Computed values

the reaction AlH3(N(CH3)3)* → AlH3* + N(CH3)3* on Rh(111) precovered with 2.5 Me-amd per nm² (1.57 nm² cell, Me-amd: N,N'-dimethylacetamidinate) was studied in harmonic transition-state theory on r2SCAN+rVV10//rev-vdW-DF2 (remark: the same calculation in rev-vdW-DF2 missed its lab check on clean surfaces' barriers; it may split as it lands; no saddle, and the path may rise further; the slab's lower magnetic state isn't used; may be too fast, as any rise to the separated fragments isn't counted), where its log10 of the rate constant of the forward reaction in s⁻¹ at 200 °C equals 0.5, its log10 of the rate constant of the forward reaction in s⁻¹ at 300 °C equals 3.0 and its log10 of the rate constant of the forward reaction in s⁻¹ at 400 °C equals 4.7. the reaction RuCp2* → Ru(cyclo[CCHCHCHCH])(Cp)* + H* on Ru(10-15) precovered with 1.8 (Cp) per nm² (slab area 1.69 × 10⁻¹⁴ cm² per cell) was studied in harmonic transition-state theory on optB88-vdW//rev-vdW-DF2 (remark: the same calculation in rev-vdW-DF2 missed its lab check on clean surfaces' barriers; an adsorbate's ring lies on the surface, and has nearly left its metal; may be too fast, as any rise to the separated fragments isn't counted), where its log10 of the rate constant of the forward reaction in s⁻¹ at 200 °C equals 10.0, its log10 of the rate constant of the forward reaction in s⁻¹ at 300 °C equals 10.6 and its log10 of the rate constant of the forward reaction in s⁻¹ at 400 °C equals 11.0. Within harmonic transition-state theory on optB88-vdW//rev-vdW-DF2, the reaction Ir(EtCp)(chd)* + O* → Ir(EtCp)* + cyclo[CH(O)CHCH2CH2CHCH]* on Ir(111) precovered with 5.0 O per nm² (1.61 nm² cell, chd: 1,3-cyclohexadiene) (remark: the same calculation in rev-vdW-DF2 missed its lab check on clean surfaces' barriers; an adsorbed state may be short-lived; the barrier may be too high, as the path starts above the reactants' lowest state; a lower path, on which other bonds change too, may exist; the barrier may be too low, as DFT didn't follow the whole path; the path may rise further; only an estimate, as no saddle converged; may be too fast, as any rise to the separated fragments isn't counted) is found to have a log10 of the forward rate constant in site⁻¹ s⁻¹ at 200 °C and unit coverages of -11.9, a log10 of the forward rate constant in site⁻¹ s⁻¹ at 300 °C and unit coverages of -7.5 and a log10 of the forward rate constant in site⁻¹ s⁻¹ at 400 °C and unit coverages of -4.4. the reaction MoCp2* + H* → Mo(Cp)* + CpH* on Mo(321) was studied in harmonic transition-state theory on rev-vdW-DF2 (remark: this method missed its lab check on barriers; an adsorbate's ring lies on the surface, and has nearly left its metal; the saddle is only one stage's, and another may be higher; the barrier may be far too high, as the path may not begin at the reactant's lowest pose; DFT didn't follow the whole path; the saddle is mainly another motion than the bond's breaking), where its log10 of the forward rate constant in site⁻¹ s⁻¹ at 200 °C and unit coverages equals -2.4, its log10 of the forward rate constant in site⁻¹ s⁻¹ at 300 °C and unit coverages equals 0.2 and its log10 of the forward rate constant in site⁻¹ s⁻¹ at 400 °C and unit coverages equals 2.1.